Computed values

amorphous In-Ga-Zn oxide (In:Ga:Zn = 4:2:3), O atom (neighbours Zn at 1.94 Å (which has 4 O), Ga at 1.99 Å (5 O), In at 2.06 Å (5 O); 2.38 Å from the defect) at an O vacancy holding one H (charge -1; as H on metal; the missing O was bonded to 3 In and 1 Zn; nearest metals In at 2.2 Å, In at 2.2 Å, Zn at 2.3 Å, In at 2.3 Å and Ga at 3.2 Å) by LAK ΔSCF on r2SCAN geometries (remark: not checked against measurements; a learned potential made the glass; it may ionize in a larger cell; metals trap two of the electrons, and in HSE06 such forms are almost never as stable as charge +1; without the cell's charged background, about 0.2 eV higher per unit of positive charge) → ΔBE(O 1s) relative to the O mean in the defect-free film -0.79 eV
gaseous TaF3Cl2⁻, doublet, anion of: dichlorotrifluorotantalum by ωB97X-D3(BJ) → shortest central atom–ligand distance d(Ta–F) 1.892 Å, maximum centre-to-ligand Ta–F distance 1.912 Å, center–ligand internuclear distance R(Ta–Cl) 2.432 Å, chlorine–tantalum–chlorine angle 177 °, min ∠Cl-Ta-F 88 °, largest angle subtended at Ta by Cl and F 91 °
InGaZnO4 (amorphous, low density, 4.75 g/cm³), O atom (bonded to 2 In and 1 Ga; 3.48 Å from the defect) at an O vacancy holding one H (charge +1; as H on metal; the missing O was bonded to 2 In and 1 Ga; nearest metals Ga at 1.8 Å, In at 2.3 Å, In at 2.7 Å, Zn at 3.2 Å and In at 3.5 Å) by HSE06 on r2SCAN geometries (remark: such values missed their lab check; a learned potential made the glass) → nuclear quadrupole coupling constant C_Q of ¹⁷O 4.95 MHz
O on B's site beside Cl on N's site in free-standing monolayer h-BN by rev-vdW-DF2 (remark: the same atoms are lower as another defect; depends on the cell's size; not checked against measurements) → E_b for neutral defects (positive = bound) 4.98 eV